{"compound": "tetragonal Ru2Al3", "space_group": "I4/mmm, tetragonal", "system": "(0 0 1) face, thickness t = 7.2 Å", "method": "GGA-PBEsol", "remark": "doubtful", "density of states within about 0.2 eV of the Fermi level [states/eV per atom]": 0.226}
{"compound": "orthorhombic CoFe", "space_group": "Cmmm, orthorhombic", "system": "(0 1 0) face, thickness t = 8.1 Å", "method": "GGA-PBE", "density of states within about 0.2 eV of the Fermi level [states/eV per atom]": 0.961, "spin polarisation near the Fermi level [%]": -69.66, "largest spin moment on one atom [μB]": 2.854}
{"compound": "hexagonal GaTe", "space_group": "P63/mmc", "method": "LDA", "remark": "doubtful", "density of states within about 0.2 eV of the Fermi level [states/eV per atom]": 0.017}
{"compound": "tetragonal Sr2CuO2Br2", "space_group": "I4/mmm, tetragonal", "system": "(1 0 0) face, thickness t = 10.0 Å", "method": "LDA", "remark": "doubtful", "density of states within about 0.2 eV of the Fermi level [states/eV per atom]": 0.272}
{"compound": "Ta", "space_group": "Im-3m", "system": "(110) surface, 11.7 Å film", "method": "GGA-PBEsol", "density of states within about 0.2 eV of the Fermi level [states/eV per atom]": 1.360}
{"compound": "orthorhombic ordered RhSi0.5Ge0.5", "space_group": "Pmc21, orthorhombic", "system": "(0 1 0) face, thickness t = 12.9 Å", "method": "GGA-PBEsol", "density of states within about 0.2 eV of the Fermi level [states/eV per atom]": 0.343}
{"compound": "orthorhombic ordered Mo0.5W0.5Si2", "space_group": "Cmmm, orthorhombic", "system": "(1 0 0) face, thickness t = 9.0 Å", "method": "SCAN", "density of states within about 0.2 eV of the Fermi level [states/eV per atom]": 0.409}
{"compound": "ZrC", "system": "(001)-cut slab, thickness ≈ 9 Å, Ti substituted for the outermost Zr", "method": "GGA-PBE", "density of states within about 0.2 eV of the Fermi level [states/eV per atom]": 0.155}
{"compound": "Cu", "system": "(1 1 1) face, thickness t = 10.3 Å", "method": "LDA", "density of states within about 0.2 eV of the Fermi level [states/eV per atom]": 0.314}
{"compound": "orthorhombic TiTaW2", "space_group": "Cmm2, orthorhombic", "system": "(0 1 0) face, thickness t = 4.5 Å", "method": "GGA-PBE", "density of states within about 0.2 eV of the Fermi level [states/eV per atom]": 1.186}
{"compound": "trigonal Fe3Co2Ni", "space_group": "P-3m1, trigonal", "system": "(11-20) face, thickness t = 8.0 Å", "method": "GGA-PBE", "density of states within about 0.2 eV of the Fermi level [states/eV per atom]": 0.869, "spin polarisation near the Fermi level [%]": -67.30, "largest spin moment on one atom [μB]": 2.969}
{"compound": "tetragonal Nb2VCN2", "space_group": "I4/mmm, tetragonal", "system": "(1 1 0) face, thickness t = 4.3 Å", "method": "GGA-PBEsol", "density of states within about 0.2 eV of the Fermi level [states/eV per atom]": 0.637}
{"compound": "Nb5CN4", "space_group": "I4/m", "system": "(110) surface, 4.9 Å film", "method": "GGA-PBE", "density of states within about 0.2 eV of the Fermi level [states/eV per atom]": 0.486}
{"compound": "Cu4Al3", "space_group": "R-3m", "system": "(11-20) surface, 5.4 Å film", "method": "RPBE", "density of states within about 0.2 eV of the Fermi level [states/eV per atom]": 0.412}
{"compound": "rhombohedral Nb2CS2", "space_group": "R-3m, rhombohedral", "method": "LDA", "density of states within about 0.2 eV of the Fermi level [states/eV per atom]": 0.290}
{"compound": "MoP", "system": "(10-10)-cut slab, thickness ≈ 8 Å, As substituted for the outermost P", "method": "GGA-PBEsol", "density of states within about 0.2 eV of the Fermi level [states/eV per atom]": 0.606}
{"compound": "hexagonal TaSe2", "space_group": "P63/mmc, hexagonal", "system": "nanosheet, thickness of 4 layers", "method": "optB86b-vdW", "density of states within about 0.2 eV of the Fermi level [states/eV per atom]": 0.793}
{"compound": "rhombohedral Sn2PbSi", "space_group": "R3m, rhombohedral", "method": "r²SCAN", "density of states within about 0.2 eV of the Fermi level [states/eV per atom]": 0.089}
{"compound": "orthorhombic CoNiGeSi", "space_group": "Pmn21, orthorhombic", "system": "(0 1 0) face, thickness t = 5.3 Å", "method": "optB86b-vdW", "density of states within about 0.2 eV of the Fermi level [states/eV per atom]": 0.987}
{"compound": "orthorhombic PtNiAl2", "space_group": "Pmn21, orthorhombic", "method": "r²SCAN", "density of states within about 0.2 eV of the Fermi level [states/eV per atom]": 0.331}
{"compound": "ZrTiSi2", "system": "(100) film, about 8 Å thick (on the ordered crystal's own axes)", "method": "GGA-PBE", "density of states within about 0.2 eV of the Fermi level [states/eV per atom]": 0.583}
{"compound": "orthorhombic Pb2Si", "space_group": "Imm2, orthorhombic", "method": "GGA-PBE", "density of states within about 0.2 eV of the Fermi level [states/eV per atom]": 0.216}
{"compound": "ZrPtSi2", "space_group": "Pmc21", "system": "(010) surface, 20.8 Å film", "method": "GGA-PBE", "density of states within about 0.2 eV of the Fermi level [states/eV per atom]": 0.596}
{"compound": "tetragonal Ti2CTe2", "space_group": "I4/mmm, tetragonal", "system": "nanosheet, thickness of 2 layers", "method": "rev-vdW-DF2", "density of states within about 0.2 eV of the Fermi level [states/eV per atom]": 0.820}